{"compound": "A-type La₂O₃", "system": "defect pair of an oxygen vacancy and a hafnium-for-lanthanum substitution (V_O–Hf_La), net charge -2, electron spin 3/2, O lattice position surrounded by 4 La atoms at distances averaging 2.39 Å, symmetry close to C_3v", "method": "PBEsol on HSE06 geometries", "remark": "the ground state is unsure", "total spin population on the Hf atoms [electrons]": 0.26, "total spin population on the La atoms [electrons]": 1.82, "total spin population on the O atoms [electrons]": 0.92}
{"compound": "the gas-phase ligand exchange TaH(CH3)3Cl + BH3 → TaH2(CH3)3 + BH2Cl", "method": "ωB97X-D3(BJ)", "Ta-H distance (new bond, first product) [Å]": 1.77, "Mayer bond order of the new Ta-H bond in the first product": 0.97, "q_Hirshfeld(Ta) in product 1 [e]": 0.64}
{"compound": "β-Si₃N₄", "space_group": "P6₃/m, No. 176", "system": "vanadium-for-silicon substitution, net charge +1 per defect, number density 1 x 10^20/cm^3, scattering by free charge carriers excluded", "method": "PBEsol (partly with r2SCAN force constants) + T-matrix and Boltzmann transport", "remark": "the same calculation in r2SCAN missed its lab check on dopants that give free carriers; the defect's scattering is probably a little low; this method makes the pure crystal's conductivity far too high", "mean phonon-defect scattering rate τ⁻¹ at 2 THz from the force-constant perturbation V_K alone [ns⁻¹]": 0.42, "mean phonon-defect scattering rate τ⁻¹ at 3 THz from the force-constant perturbation V_K alone [ns⁻¹]": 3.2, "mean phonon-defect scattering rate τ⁻¹ at 4 THz from the force-constant perturbation V_K alone [ns⁻¹]": 5.2, "mean phonon-defect scattering rate τ⁻¹ at 6 THz from the force-constant perturbation V_K alone [ns⁻¹]": 34, "mean phonon-defect scattering rate τ⁻¹ at 8 THz from the force-constant perturbation V_K alone [ns⁻¹]": 53, "mean phonon-defect scattering rate τ⁻¹ at 12 THz from the force-constant perturbation V_K alone [ns⁻¹]": 46}
{"compound": "NiSi₂", "space_group": "Fm3̄m, No. 225", "system": "bismuth-for-silicon substitution (Bi_Si), chemical-potential range limited by precipitation of the pure elements or by vacancies forming spontaneously, without other compounds as competing phases", "method": "RPBE on r2SCAN geometries", "remark": "not checked against measurements", "heat of solution of bulk bismuth at the Ni-rich limit [eV]": 2.25, "heat of solution of bulk bismuth at the Si-rich limit [eV]": 2.72}
{"compound": "baddeleyite-type HfO₂", "system": "defect pair of an aluminum-for-hafnium substitution and an aluminum-for-hafnium substitution (Al_Hf–Al_Hf), charge -1, spin 1/2, about C1 symmetry, nucleus: O with 1 Al at 1.95 Å and 2 Hf at 2.01 to 2.03 Å, 2.54 Å from the atom with the most spin", "method": "DD-PBE0 on HSE06 geometries", "remark": "this charge is never the stable one", "isotropic hyperfine parameter a for ¹⁷O [MHz]": -5.89, "anisotropic part b of the ¹⁷O hyperfine interaction (A∥ = a_iso + 2b) [MHz]": -6.26, "e²qQ/h for ¹⁷O [MHz]": -0.74, "net unpaired spin inside the atomic Voronoi polyhedron [electrons]": 0.034}
{"compound": "solid Fe(C14H14O) (C14H14O has SMILES CC(CC([O-])=C1C=CC=C1)c1cc[cH-]c1)", "system": "crystallizing as discrete molecules in P212121, with Z = 4 for the primitive cell", "method": "r2SCAN+rVV10//rev-vdW-DF2", "remark": "the same calculation in rev-vdW-DF2 missed its lab check on differences between like compounds", "sublimation energy excluding zero-point and thermal contributions [kJ/mol]": 122.6, "latent heat of sublimation at 298 K [kJ/mol]": 116.7}
{"compound": "exchange reaction HfF₄(g) + SiH₂I₂(g) → HfF₃I(g) + SiH₂FI(g)", "method": "ωB97M-V//ωB97X-D3(BJ)", "remark": "not checked against measurements", "H(TS) − H(separated reactants) at 298 K on the singlet (S = 0) surface [kJ/mol]": 31.0}
{"compound": "reaction Co(acac)2(g) + 16 N2O(g) → Co(s) + 10 CO2(g) + 7 H2(g) + 16 N2(g)", "system": "acac: acetylacetonate", "method": "ωB97M-V with measured sublimation enthalpies", "remark": "this method missed its lab check", "298 K reaction enthalpy [eV]": -46.75}
{"compound": "Ga vacancy near the interface of coherently strained Al₀.₂₅Ga₀.₇₅N on GaN(0001)", "system": "interface 2: N-polar GaN(0001̄) against Al₀.₂₅Ga₀.₇₅N, site 1.6 Å into GaN with 4 N neighbours", "method": "TASK", "remark": "one site in one model; a metastable level in HSE06; the defect moves or rebonds away from this site; the same calculation in HSE06 missed its lab check", "ε(+3/+2) − E_VBM, GaN [eV]": 0.74}
{"compound": "surface reaction SiH₄* + I* ⟶ SiH₃* + HI* over Si-terminated TaSi₂(101̄2) with 6.5 nm⁻² of preadsorbed I", "system": "supercell area of 1.53 nm²", "method": "optB88-vdW//rev-vdW-DF2", "remark": "the same calculation in rev-vdW-DF2 missed its lab check on clean surfaces' barriers; the barrier may be far too high, as the path may not begin at the reactant's lowest pose; the surface itself rearranges; the search may have missed a lower arrangement of the layer; it binds differently on the clean surface", "transition-state energy relative to that on the clean surface, both referenced to the gas phase [eV]": 1.91}
{"compound": "bixbyite In₂O₃", "space_group": "Ia3̄, No. 206", "system": "osmium-for-indium substitution (Os_In), charge +2, spin 3/2, on the In site with 6 O at a mean 2.18 Å, about S6 symmetry, nucleus: In with 6 O at 2.11 to 2.24 Å, 3.86 Å from the atom with the most spin, mean of 6 alike", "method": "HSE06", "remark": "the isotropic part lacks core polarization", "A_iso(¹¹⁵In) [MHz]": 9.04, "axial hyperfine parameter b for indium-115 (with A∥ = a + 2b) [MHz]": 0.77}
{"compound": "reaction Rh(acac)(cod)* → Rh(acac)* + cod* on Rh(111) precovered with 5.1 H per nm²", "system": "1.57 nm² cell, acac: acetylacetonate, cod: 1,5-cyclooctadiene", "method": "harmonic transition-state theory on r2SCAN+rVV10//rev-vdW-DF2", "remark": "the same calculation in rev-vdW-DF2 missed its lab check on clean surfaces' barriers; any barrier to entering the layer is left out; only an estimate, as no saddle converged; the slab's lower magnetic state isn't used; may be too fast, as any rise to the separated fragments isn't counted", "log10 of the reactive sticking coefficient at 300 °C, neglecting site blocking by the layer": 0.0}